crystal & symmetry & case & theory & calculated band gap [eV] & expt. \\
\hline
In3P2As & P3m1 & - & GW (G₀W₀@PBE) & 0.66 & - \\
CdHgSSe & R3m & +2.4% uniaxial strain along [0001] & HSEsol & 0.62 & - \\
rock salt KCl & Fm-3m & at 2 GPa & GGA-PBE & 5.50 & KCl (NaCl type, Fm-3m) at ambient pressure: band gap = 8.5 eV \\
ZnHgSSe & R3m & - & GGA-PBEsol & 0.17 & - \\
WPI & P-6m2 & on the lattice of WPBr & PBE+D3(BJ) & 0.00 & - \\
BeZnSeTe & P3m1 & -0.75% biaxial strain in the (0001) plane & r2SCAN+D3(BJ) & 1.83 & - \\
ordered ZnSe0.5Te0.5 & P3m1 & - & PBE0 & 1.81 & ZnSe0.5Te0.5 (alloy, F-43m): band gap = 2.3 eV \\
4H-Si & - & - & DFT-LDA & 0.47 & Si (Fd-3m): band gap = 1.11 eV (300 K) \\